First-principles data

At the DFT-r2SCAN level, a slab model of the (010) surface of HfO₄Zr (approximately 10 Å thick, indexed in the ordered unit cell, with Se on the outermost O sites) shows an E_vac − E_CBM of 4.5 eV. According to HSE06@PBE, the AlCaLaO₄ (100) surface (space group I4mm) (thickness t = 9.3 Å) has an E_vac − E_CBM of 1.4 eV. At the DFT-PBEsol level, the rock-salt NSc (110) surface (space group Fm3̄m) (thickness t = 12.8 Å) shows an E_vac − E_CBM of 3.2 eV. At the HSE06@PBE level, the (110) surface of LiGaS2 (space group I-42d) (8.0 Å film) shows an E_vac − E_CBM of 3.3 eV. According to DFT-r2SCAN, a two-dimensional (2D) nanosheet of Hf₂S₆Ti (space group C2/m) (2 ML) has an E_vac − E_CBM of 5.7 eV. According to PBE0@PBE, the As₂Ga₅P₂Sb (010) surface (space group Cm) (thickness t = 4.0 Å) has an E_vac − E_CBM of 3.1 eV. According to HSEsol, a sheet of FePS3 has an E_vac − E_CBM of 4.1 eV. According to DFT-PBEsol, a chromium-for-tungsten substitution in a sheet of MoSe₄W (25% Cr-doped) (remark: doubtful) has an E_vac − E_CBM of 4.0 eV. At the DFT-PBE level, the AlGaP₂ (112̄0) surface (space group R3m) (thickness t = 5.8 Å) shows an E_vac − E_CBM of 5.0 eV. According to DFT-PBE, a slab model of the (112̄0) surface of Br₂CsK (thickness ≈ 7 Å) has an E_vac − E_CBM of 1.6 eV. According to WC, a neutral tellurium monovacancy (next to 3 Ge and 3 Sb) in a sheet of GeSb₂Te₄ (cell size N_atoms = 28) (remark: doubtful) has an E_vac − E_CBM of 4.0 eV. At the DFT (LDA) level, the AsGa₃N₂ (110) surface (space group Cmc2₁) (thickness t = 10.3 Å) shows an E_vac − E_CBM of 4.4 eV. According to DFT-PBE, the (100) surface of Ga3Al2PSb4 (space group Imm2) (4.2 Å film) has an E_vac − E_CBM of 4.2 eV. According to DFT-PBE, the CrCsS₂ (112̄0) surface (space group R3̄m) (thickness t = 7.3 Å) has an E_vac − E_CBM of 2.5 eV. Experimentally, O2Zr (phase not stated) has an electron affinity of 2.4 eV. According to DFT-r2SCAN, the O₂Zr (100) surface (space group Pca2₁) (thickness t = 7.9 Å) has an E_vac − E_CBM of 3.6 eV. At the PBEsol+D3 level, a two-dimensional (2D) nanosheet of Bi₂Sb₂SeTe₅ (space group C2/m) (3 ML) shows an E_vac − E_CBM of 4.7 eV. According to DFT-PBE, the (11-20) surface of Al3As2Sb (space group P3m1) (6.2 Å film) has an E_vac − E_CBM of 5.0 eV. Experimentally, O2Si (phase not stated) has an electron affinity of 0.9 eV. According to HSE06@PBE, the alpha-quartz O₂Si (0001) surface (space group P3₂21) (thickness t = 9.1 Å) has an E_vac − E_CBM of 4.0 eV. According to DFT-PBEsol, the (11-20) surface of Y2ScAlO6 (space group P-6m2) (3.5 Å film) has an E_vac − E_CBM of 2.3 eV. According to PBE+D3, a two-dimensional (2D) nanosheet of black As (3 ML) has an E_vac − E_CBM of 4.2 eV. According to DFT-PBEsol, the MgO₄Zn₃ (112̄0) surface (space group R3m) (thickness t = 6.4 Å) has an E_vac − E_CBM of 4.1 eV. According to PBE+D4, the AlAsBiGa (112̄0) surface (space group R3m) (thickness t = 12.6 Å) has an E_vac − E_CBM of 4.0 eV. At the DFT-PBEsol level, a (110) film of InSb (about 12 Å thick, with Bi for the outermost Sb) shows an E_vac − E_CBM of 3.7 eV. At the RPBE level, the (111) surface of diamond cubic Si (space group Fd-3m) (12.6 Å film, hydrogen-capped) shows an E_vac − E_CBM of 3.7 eV. According to PBE0@PBE, a sheet of ZrSSe (space group P-3m1) (1 layer) has an E_vac − E_CBM of 4.4 eV. At the HSE06@PBE level, the CdMgSSe (112̄0) surface (space group P3m1) (thickness t = 8.3 Å) shows an E_vac − E_CBM of 3.6 eV. According to PBE+D3(BJ), the tetragonal ClLaO (100) surface (thickness t = 10.3 Å) has an E_vac − E_CBM of 1.6 eV. At the RPBE level, the CO₄Si (110) surface (space group C222₁) (thickness t = 9.0 Å) shows an E_vac − E_CBM of 3.5 eV. At the DFT-HSE06 level, the anticotunnite Na₂S (010) surface (thickness t = 6.5 Å) shows an E_vac − E_CBM of 2.1 eV. According to vdW-DF-cx, the O₅PTa (100) surface (space group P4/nmm) (thickness t = 6.5 Å) has an E_vac − E_CBM of 5.0 eV. At the DFT-PBEsol level, a sheet of SnHf2Se6 shows an E_vac − E_CBM of 5.4 eV. At the r2SCAN+D4 level, the wurtzite MgTe (112̄0) surface (thickness t = 6.9 Å) shows an E_vac − E_CBM of 2.8 eV.